DFT results

bare Mo(110), MoO2Cl2 adsorbed on a full inhibitor layer of (dimethylamino)dimethyl(3,3,3-trifluoropropyl)silane (bound by SiMe2(C2H4CF3)(NMe2) → SiC7H15NF3* + ½ H2; 2.0 per nm²), less one molecule per cell,, 1.54 nm² cell, gas at 10 Pa; transition-state theory on rev-vdW-DF2//r2SCAN+rVV10 (remark: not checked against measurements; with estimated vibrations); log₁₀ of the equilibrium fractional surface coverage of the undissociated molecule at 400 °C, reactions excluded: 0.0